Calculated properties

[AM05] Hf2CuAgGe4 in P-4m2 (remark: doubtful: it includes the strain energy of another functional's geometry): ΔH_mix relative to HfCuGe2 (P4/nmm) and HfAgGe2 (P4/nmm) = 17.19 meV atom⁻¹